Calculated properties

r²SCAN run on As1 Fr3 [P63/mmc, #194], (0001) face, 5.7 Å film finished: surface formation energy = 0.2 J m⁻²
PBEsol run on Ba2HgAsSb [P21/m], (010) surface, 14.1 Å film finished: surface formation energy = 0.6 J m⁻²